DFT results

| Compound | Space group | Method | Density [g/cm³] | Mean distance to the nearest neighbour [Å] | Lattice constant a [Å] | Mean distance from the Hg site to its 4 nearest neighbours [Å] |
|---|---|---|---|---|---|---|
| Lu₂HgS₄ | Fd3̄m, no. 227 | PBE | 6.511 | 2.622 | 11.15 | 2.598 |